DFT results

gaseous Rh(allyl)2, name: bis(allyl)rhodium by CCSD(T)//ωB97X-D3(BJ) (remark: not checked against measurements) -> vertical IE 7.27 eV, IP_ad 6.27 eV, electron affinity (vertical) 1.31 eV, EA_ad 1.62 eV, vertical detachment energy of the anion 1.77 eV
c-Si, H_i-v_Si complex, charge +1, C3v symmetry, local vibrational mode: the 2nd highest of 2, a bend or wag of H across its bond to Si, 2-fold degenerate by RPBE at r2SCAN's lattice -> harmonic mode frequency ω (64-site supercell, Brillouin zone sampled at one point) 597 1/cm
Mo/1H-TaS2 monolayer with one upper-face S monovacancy (one Mo atom, no substrate), adatom arriving from the upper side, at its relaxed position, 47-atom periodic layer by rev-vdW-DF2 -> work function on the adatom side of the sheet 5.67 eV
low-density amorphous InGaZnO4 (5.24 g/cm³), Zn atom (bonded to 4 O; 2.44 Å from the defect) at interstitial H (charge -1; as a hydroxyl; nearest metals Zn at 2.4 Å, In at 2.6 Å, In at 3.0 Å, Ga at 3.2 Å and Ga at 3.2 Å) by LAK on r2SCAN geometries (remark: such values missed their lab check; a learned potential made the glass; metals trap two of the electrons, and in HSE06 such forms are almost never as stable as charge +1; includes a lasting rearrangement of the glass) -> ⁶⁷Zn quadrupole coupling constant (C_Q) -25.2 MHz
O vacancy with added F near the interface of Al2O3 on Al0.25Ga0.75N(0001), depth 0.8 Å in a-Al2O3 from interface 1 with the Ga face (0001) of Al0.25Ga0.75N by HSE06 (remark: one site in one model; shallow levels aren't counted) -> lowest-energy charge state over the entire Al0.25Ga0.75N bandgap 1 e
gas-phase dissociation SnH2(NMe2)2⁺ → SnH(NMe2)2⁺ + H by ωB97M-V//ωB97X-D3(BJ) (remark: not checked against measurements) -> dissociation energy D_0 2.09 eV
beta-Si3N4 in P63/m, interstitial C, net spin 1 μB at charge +3 and 0 μB at charge +2, in a metastable form at charge +2 by r2SCAN (remark: this method missed its lab check) -> transition level ε(3+/2+) measured from the VBM 0.01 eV, transition level ε(3+/2+) measured down from the CBM 4.98 eV
a-SiO2 slab with 4.1 surface OH per nm², reaction Mo(cht)(CO)3 → Mo(cht)(CO)2* + CO (Mo(cht)(CO)3 = tricarbonyl(cycloheptatriene)molybdenum) at a full inhibitor layer of trimethoxy(propyl)silane (bound by Si(nPr)(OMe)3 + H* → SiC5H13O2* + CH4O; 2.8 per nm²), lateral cell area: 1.45 nm² by r2SCAN+rVV10 (remark: not checked against measurements; a structure isn't fully relaxed; from a constrained structure, not a true saddle; one patch of a glass that a learned potential made; the slab has a lower form) -> transition-state energy referenced to the reactants at infinite separation 4.11 eV, Ea from the adsorbed state 4.71 eV, ETS(inhibited) − ETS(uninhibited), each at its best site 3.44 eV
amorphous multicomponent oxide with In, Ga and Zn cations in a mole ratio of 2:1:2, O atom (bonded to 2 In, 1 Ga and 1 Zn; 2.86 Å from the defect) at interstitial H (charge -1; as a hydroxyl; nearest metals Ga at 2.5 Å, Ga at 2.6 Å, Zn at 2.7 Å, Zn at 2.7 Å and Zn at 3.0 Å) by HSE06 on r2SCAN geometries (remark: such values missed their lab check; a learned potential made the glass; it may ionize in a larger cell; metals trap two of the electrons, and in HSE06 such forms are almost never as stable as charge +1; includes a lasting rearrangement of the glass) -> nuclear quadrupole coupling constant C_Q of ¹⁷O -1.78 MHz
reaction RuCp2* + O* → Ru(Cp)* + cyclo[CH(O)CHCHCHCH]* on Ru(0001) precovered with 5.0 O per nm², simulation cell of 1.59 nm² in the surface plane by harmonic transition-state theory on RPBE//rev-vdW-DF2 (remark: a lower path, on which other bonds change too, may exist; the barrier may be too low, as DFT didn't follow the whole path; only an estimate, as no saddle converged; may be too fast, as any rise to the separated fragments isn't counted) -> log10 of the forward rate constant in s⁻¹ at 200 °C, per site at unit coverages -10.3, log10 of the forward rate constant in s⁻¹ at 300 °C, per site at unit coverages -6.2, log10 of the forward rate constant in s⁻¹ at 400 °C, per site at unit coverages -3.3
the reaction AlH3Cl* → AlH2Cl* + H* on Al-terminated θ-CuAl2(001) by RPBE//rev-vdW-DF2 -> activation energy from the adsorbed reactant 0.49 eV
the gas-phase silylation CuCl + SiH2Cl2 → Cu(SiHCl2) + HCl by ωB97X-D3(BJ) -> r(Cu–Cl) of the reacting bond in the first reactant 2.08 Å, Cu–Cl Mayer bond order in the first reactant (reacting bond) 0.94, Hirshfeld charge of Cu in the first reactant 0.42 e, internuclear distance of the reacting H–Si bond in the second reactant 1.47 Å, Mayer bond order in reactant 2 of the H–Si bond involved in the reaction 0.94
orthorhombic Ni2Si in Pnma, Si_Ni-V_Ni pair by r2SCAN + transition-state theory with r2SCAN vibrations (remark: this method missed its lab check on diffusion in compounds) -> log10 of the defect diffusion coefficient along the a axis in cm²/s at 300 °C -14.4
antipolar orthorhombic (Pbca) HfO2 with Co on 9.38% of the cation sites and compensating vacancies on 4.69% of the O sites, stress-free, one quasi-random Hf29Co3O61 cell by r2SCAN+rVV10 -> cell volume divided by the number of cation sites 32.74 Å³, net spin magnetization per simulation cell (FM initial moments) 9 μ_B
isolated Ni adatom on one pseudomorphic Ni layer grown on Cu(100) by transition-state theory on RPBE with PBEsol's prefactor (remark: not checked against measurements; the added element's arrangement is assumed) -> single-path hopping rate in the most favorable direction at 25 °C 0.0044 s⁻¹, single-path hopping rate in the most favorable direction at 100 °C 4.6 s⁻¹, single-path hopping rate in the most favorable direction at 250 °C 12000 s⁻¹, single-path hopping rate in the most favorable direction at 400 °C 1e+06 s⁻¹
amorphous WO3 with 4.1 OH/nm² (model of the native oxide on W), reaction C2H5O* → C2H4 + O* + H* at a full inhibitor layer of ethanol (bound by EtOH + OH* → C2H5O* + H2O; 3.4 per nm²), lateral cell area: 1.46 nm² by r2SCAN+rVV10 (remark: may be too low, as electrons probably enter the slab's coarsely sampled conduction band; one patch of a glass that a learned potential made) -> length of the new H-O bond in the product 0.97 Å
one Ti atom on free-standing monolayer h-BN with a six-atom hole (one ring) whose 6 rim atoms each carry one H by rev-vdW-DF2 on r2SCAN+rVV10 geometries (remark: the same calculation in r2SCAN+rVV10 missed its lab check; an electronic state is unsure) -> saddle-point energy for permeation relative to the free atom -0.63 eV, transition-state energy for passing through the sheet, relative to an adatom on the pristine sheet 0.29 eV
tetragonal Ca5Pt3 in I4/mcm, cell and coordinates from the r²SCAN meta-GGA by PBEsol -> (ρ₀λ)_a, constant mean free path 37.8 ×10⁻¹⁶ Ω m², (ρ₀λ)_c, constant mean free path 28.2 ×10⁻¹⁶ Ω m², ratio λ/⟨σ⟩ of mean free path to direction-averaged conductivity (constant λ) 34.0 ×10⁻¹⁶ Ω m²
dissociative ionization of gaseous BCl(NH2)2 into B(NH2)2 + Cl⁺ + 2 e⁻ by electron impact by r2SCAN-D4//ωB97X-D3(BJ) (remark: not checked against measurements) -> thermochemical threshold at 0 K 18.19 eV
clean (-111) face of ZrO2 in the monoclinic phase, surface Zr atom (bonded to 6 O, and to O of the adsorbate; 1.3 Å below the adsorbate-free surface's top heavy atom; one of 2 alike) beside reacted HCOOH (split into CHO2 (on Zr) and H (on O)), surface coverage 0.75 nm⁻² by HSE06 ΔSCF on r2SCAN+rVV10 geometries (remark: its lab check passed, but had no case like this; other products may be lower; less sure for a transition metal in a compound) -> Zr 3d5/2 core-level shift with respect to the substrate line 0.09 eV
reaction SnH3F(g) → SnH3(g) + F(g) by ωB97M-V//ωB97X-D3(BJ) (remark: not checked against measurements) -> bond strength (BDE, 0 K) 5.00 eV
the gas-phase protolysis NbCl5 + HCOOH → Nb(HCOO)Cl4 + HCl by ωB97M-V//ωB97X-D3(BJ) (remark: this method missed its lab check on transition metals' reaction enthalpies) -> molar reaction enthalpy ΔrH at T = 298 K -19.7 kJ mol⁻¹, Gibbs free energy of reaction at 100 °C and 1 bar -11.1 kJ mol⁻¹, Gibbs free energy of reaction at 200 °C and 1 bar -9.1 kJ mol⁻¹, Gibbs free energy of reaction at 300 °C and 1 bar -7.3 kJ mol⁻¹, Gibbs free energy of reaction at 400 °C and 1 bar -5.6 kJ mol⁻¹
(0001) plane of graphite, one impact of a neutral 14 eV Ar atom, polar angle of incidence 60°, impact parameters of 1.38 Å and 1.31 Å with respect to two first-layer C atoms, surface temperature 0 K, depth counted downward from the top host atom by r2SCAN molecular dynamics (remark: one trajectory, not a mean) -> ΔE_pot at 1.3 fs -0.03 eV, ΔE_pot at 9.2 fs 0.01 eV, ΔE_pot at 17.1 fs 0.20 eV, ΔE_pot at 25.1 fs 0.74 eV, ΔE_pot at 33.4 fs 1.64 eV, ΔE_pot at 42.1 fs 2.57 eV
cubic CdTe in F-43m, 1/6[11-2](111) slip, glide set, 3% normal compression of the slip plane, enthalpy-type fault energy at the fixed normal stress this strain produces by PBEsol on r2SCAN geometries (remark: not checked against measurements) -> unstable stacking energy, atoms relaxed only perpendicular to the fault plane 623 mJ/m², γ-surface energy at the full slip vector, atoms relaxed only perpendicular to the slip plane 17.2 mJ/m²
cubic Rh in Fm-3m, S interstitial migration, in 1 bar H2S + 1 bar H2, dilute limit assumed, compound phases excluded by r2SCAN+rVV10 + harmonic transition-state theory on rescaled r2SCAN geometries and vibrations (remark: not checked against measurements; the small cell strains the saddle, raising its energy) -> base-10 logarithm of the permeability in atoms per meter per second at 100 °C -33.2, base-10 logarithm of the permeability in atoms per meter per second at 400 °C -9.6, base-10 logarithm of the permeability in atoms per meter per second at 800 °C 1.4
hexagonal Os in P63/mmc, free-standing (0001) slab, 0.43 nm thick,, conduction along [11-20] at 300 K, 2 atomic planes thick by r2SCAN (remark: not checked against measurements) -> width-normalized ballistic conductance at ΔEF = -0.2 eV 7.90 G₀/nm, width-normalized ballistic conductance at ΔEF = -0.1 eV 8.09 G₀/nm, width-normalized ballistic conductance at ΔEF = +0.1 eV 9.86 G₀/nm, width-normalized ballistic conductance at ΔEF = +0.2 eV 10.4 G₀/nm
cubic RuAl in Pm-3m, anti-site disordering, long-range order parameter S = 0.00, with 1 fully ordered and 0 fully disordered by PBEsol (remark: a cell changed shape, which a film might not allow) -> smallest nearest-neighbour separation between aluminum atoms 2.47 Å, d_min(Al–Ru) 2.38 Å, smallest nearest-neighbour separation between ruthenium atoms 2.48 Å
reaction Ti(CH3CH(CH3)O)2* → Ti(CH3CH(CH3)O)* + CH3CH(CH3)O* on Al-terminated γ-TiAl(110) by harmonic transition-state theory on RPBE//rev-vdW-DF2 (remark: may include the slab's own magnetism) -> base-10 logarithm of the forward reaction rate constant in s⁻¹ at 200 °C 0.8, base-10 logarithm of the forward reaction rate constant in s⁻¹ at 300 °C 3.0, base-10 logarithm of the forward reaction rate constant in s⁻¹ at 400 °C 4.5, log10 kb (s⁻¹ per site, unit coverages) at 300 °C 9.8
gas-phase reaction SiH3(NiPr2) + HF → SiH3F + HNiPr2 by ωB97M-V//PBE0-D3(BJ) (remark: not checked against measurements) -> ΔH(298 K) of reaction -86.1 kJ mol⁻¹, reaction Gibbs free energy at 298 K and 1 bar -92 kJ mol⁻¹, reaction Gibbs free energy at 500 K and 1 bar -96 kJ mol⁻¹, reaction Gibbs free energy at 700 K and 1 bar -99 kJ mol⁻¹
polar orthorhombic (Pca21) Hf0.5Zr0.5O2 with Ga on 6.25% of the cation sites and Ta on 6.25% of the cation sites, stress-free, one quasi-random Hf14Zr14Ga2Ta2O64 cell, single domain, axis 1 the long one and 3 along the polarization as counted from fluorite by r2SCAN (remark: not checked against measurements) -> piezoelectric tensor component e33 -1.61 C m⁻², piezoelectric tensor component e31 -2.70 C m⁻², piezoelectric tensor component e32 -1.86 C m⁻², piezoelectric tensor component e15 -0.45 C m⁻², piezoelectric tensor component e24 0.78 C m⁻²
RuAl6 in Cmcm, r2SCAN structure, axes b < a < c by LAK -> G/A (ballistic) across (001) 0.312 ×10¹⁵ S/m², G/A (ballistic) across (100) 0.155 ×10¹⁵ S/m², G/A (ballistic) across (010) 0.373 ×10¹⁵ S/m², G/A (ballistic) across (110) 0.302 ×10¹⁵ S/m², G/A (ballistic) across (101) 0.246 ×10¹⁵ S/m², G/A (ballistic) across (011) 0.365 ×10¹⁵ S/m²
monoclinic HfO2 in P21/c, C on O's site next to interstitial H, on the O site with 3 Hf neighbours at a mean 2.08 Å, net spin 0 μB at charge +3 and 1 μB at charge +2, in a metastable form at charge +3 by HISS (remark: it has rearranged away from the named sites; one charge is never the lowest (negative U); the carrier changes its orbital on the way; one vibration describes it poorly; the host also self-traps holes; from an extrapolated curve; such barriers missed their lab check, and real ones can be far lower) -> hole capture barrier from Marcus theory (initial charge state +2) 0.01 eV